Computed values

TaMo$_{5}$ (Cmmm, no. 65), (010) facet, slab thickness = 20.2 Å; MACE-MPA-0 (machine-learned potential); surface energy: 2.93 J/m^2
gamma-alane, (010) facet, slab thickness = 3.7 Å; DFT-PBE; surface energy: 0.43 J/m^2
Al$_{5}$P$_{3}$As$_{2}$ (Imm2, no. 44), (100) facet, slab thickness = 7.9 Å; DFT-PBE (remark: doubtful: it includes the strain energy of another functional's geometry); surface energy: 0.80 J/m^2
InGa$_{2}$Sb$_{2}$As (P3m1, no. 156), (11-20) facet, slab thickness = 6.5 Å; DFT-PBEsol; surface energy: 0.49 J/m^2
Pt2Pd3 (C2/m), (100) surface, 12.1 Å film; MACE-MPA-0 (machine-learned potential); surface energy: 1.71 J/m^2
Sr$_{3}$GaN$_{3}$ (P6$_{3}$/m, no. 176), (0001) facet, slab thickness = 8.1 Å; DFT-PBEsol; surface energy: 0.57 J/m^2
CoAl$_{3}$ (P4/mmm, no. 123), (110) facet, slab thickness = 3.9 Å; DFT-PBEsol; surface energy: 1.84 J/m^2
RhCuAl$_{4}$ (I422, no. 97), (100) facet, slab thickness = 9.0 Å; PET-OMAD-S (machine-learned potential); surface energy: 1.67 J/m^2
Mg$_{3}$Zn$_{2}$O$_{5}$ (C2/m, no. 12), (100) facet, slab thickness = 13.1 Å; SevenNet-0 (machine-learned potential); surface energy: 2.25 J/m^2
CrB-type zirconium monosilicide, (010) facet, slab thickness = 4.9 Å; DFT (LDA) (remark: doubtful: it includes the strain energy of another functional's geometry); surface energy: 2.12 J/m^2
TaMoN$_{2}$ (P-3m1, no. 164), (10-10) facet, slab thickness = 9.9 Å; DFT-PBEsol; surface energy: 2.31 J/m^2
GaN (gallium(III) nitride), (10-10) facet, slab thickness = 5.5 Å; DFT-PBEsol; surface energy: 1.62 J/m^2
CaMnSi (P4/nmm, no. 129), (100) facet, slab thickness = 3.9 Å; DFT (LDA) (remark: doubtful: it includes the strain energy of another functional's geometry); surface energy: 1.42 J/m^2
Fe$_{2}$Ni$_{3}$ (C2/m, no. 12), (100) facet, slab thickness = 7.1 Å; DFT (LDA) (remark: doubtful: it includes the strain energy of another functional's geometry); surface energy: 3.36 J/m^2
Hf3ZrN4 (Imm2), (100) surface, 4.7 Å film; MACE-MPA-0 (machine-learned potential); surface energy: 2.21 J/m^2
Sn2ZnO3 (C2/m), (100) surface, 13.3 Å film; DFT (LDA) (remark: doubtful: it includes the strain energy of another functional's geometry); surface energy: 0.62 J/m^2